{"compound": "HgAl2PbCl4", "space_group": "C2/m", "method": "DFT-r2SCAN", "mean distance d_avg of the 8 nearest atoms from the Al site [Å]": 2.809}